Calculations on orthorhombic hafnium titanium nickel germanide (Hf2TiNi4Ge4) in Immm, #71 with HSE06 hybrid DFT yield an E_form of -0.69 eV/atom.

Calculations on trigonal Ti2N2Te in P-3m1, #164 with DFT-LDA (remark: doubtful: it includes the strain energy of another functional's geometry) yield an E_form of -1.47 eV/atom.

With r2SCAN meta-GGA, we obtain for Ag2HgGeS2Te2 in Aem2 an E_form of -0.18 eV/atom.

With PET-OMat-S (machine-learned potential), we obtain for orthorhombic Nb-Cr compound NbCr5 in Cmmm, #65 an E_form of 0.09 eV/atom.

Calculations on monoclinic ordered Ca2IrRhAl0.5Ga0.5 in C2, #5 with optPBE-vdW (remark: doubtful: it includes the strain energy of another functional's geometry) yield an E_form of -0.67 eV/atom.

With r2SCAN meta-GGA, we obtain for trigonal Pb4Si7C in P3m1, #156 an E_form of 0.67 eV/atom.

Calculations on trigonal Cu-Pd-Au compound CuPdAu7 in P-31c, #163 with PET-OMAD-S (machine-learned potential) yield an E_form of -0.03 eV/atom.

Calculations on monoclinic silver aluminum bismuth oxide (Ag2AlBiO4) in P2/m, #10 with r2SCAN meta-GGA yield an E_form of -1.35 eV/atom.

With DFT-LDA, we obtain for trigonal silver lanthanum arsenide (Ag3LaAs2) in P-3m1, #164 an E_form of -0.49 eV/atom.

Calculations on Ga2AlN3 in C2221 with RPA@r2SCAN yield an E_form of -0.95 eV/atom.

With r2SCAN+rVV10, we obtain for trigonal ordered Ge0.375Si0.625C in P3m1, #156 an E_form of 0.51 eV/atom.

With HSE06 hybrid DFT, we obtain for VAu3 in Pm-3m an E_form of -0.13 eV/atom.

Calculations on monoclinic Rh-Co-Ru compound Rh3Co4Ru in Cm, #8 with GGA-PBEsol yield an E_form of 0.10 eV/atom.

With r2SCAN+rVV10, we obtain for monoclinic titanium rhenium selenide (TiReSe4) in P2/m, #10 an E_form of -0.70 eV/atom.

Calculations on orthorhombic Lu3CP in Cmcm, #63 with r2SCAN+SOC yield an E_form of -0.98 eV/atom.

Calculations on orthorhombic Ti-Ru compound Ti3Ru5 in Cmmm, #65 with r2SCAN meta-GGA (remark: doubtful: it includes the strain energy of another functional's geometry) yield an E_form of -0.47 eV/atom.